aminopyrazine-pillared Ni[Pt(CN)4] framework strained by −1.5% by the DFT code (rVV10) -> binding of SO2 81.9 kJ/mol, binding of CO2 49.6 kJ/mol, largest sphere that passes 3.7 Å, empty share of the volume 47.3 %